When Cs$_2$CaH$_4$ (I4/mmm) is calculated with TPSS, the mean atomic volume is 23.3 Å³/atom. When Cs2AcLaSe4 (P2/m) is calculated with HSE06 hybrid DFT, the highest Γ-point phonon frequency of the simulation cell is 151.1 cm-1. We ran AM05 on Sr$_2$Ge (Fm$\bar{3}$m) and found that its calculated smallest valence-to-conduction band gap at the same k-point is 1.063 eV. When Ta$_2$WAl$_9$ (Fmmm) is calculated with DFT (PBEsol), the mean atomic volume is 15.3 Å³/atom.